According to PET-MAD-S 1.6 (machine-learned potential), N₃NbTaTi in C2/c has a heat of formation of -1.42 eV/atom. According to PBE, PtCo6CuAl8 in Pmmm (remark: doubtful: it includes the strain energy of another functional's geometry) has a heat of formation of -0.56 eV/atom. At the rSCAN level, Ba₂O₆PbZr in P4/mmm (+1.2% (001) biaxial strain) (remark: doubtful) shows a mh* (harmonic average over directions) of 0.872 m_0. At the PBEsol level, BrO₃Rb in R3m (using the CsO₃Br cell parameters) (remark: without LO-TO splitting) shows a maximum zone-center phonon frequency (no LO-TO splitting) of 778 cm-1. At the PBE level, KInSn in F-43m shows a longitudinal sound velocity vl (polycrystalline) of 2.937 km s⁻¹, a polycrystalline transverse sound velocity of 1.649 km s⁻¹ and a θD^el of 167.8 K. At the PBEsol level, Al₂NiRu in Cmmm (+3% axial strain along [100] at fixed cross-section) shows a mean density of states in a window of roughly ±0.2 eV centred on EF of 0.253 states/eV per atom, a strain energy of 10.41 meV atom⁻¹ and a stress along the uniaxial loading direction (positive for tension) of 8.764 GPa. At the PBE+D3 level, Al4P3As in Cm (remark: doubtful) shows an average electron effective mass of 0.32 m_0. At the rigid-ion Morse (force field) level, periclase (MgO) shows an E − E(R3̄m) of -54.15 meV atom⁻¹.